When the reaction O-H* + SiMe3(NMe2) → O-SiMe3* + HNMe2 (first ligand exchange) on dried amorphous SiO2, with strained, exposed Si and 1.4 free OH per nm² (1.45 nm² surface cell) is calculated with ωB97M-V//r²SCAN+rVV10 (remark: r2SCAN+rVV10 missed its lab check on barriers; one patch of a glass that a learned potential made), the apparent barrier referenced to separated reactants is -0.50 eV and the reverse barrier from the adsorbed products is 1.08 eV.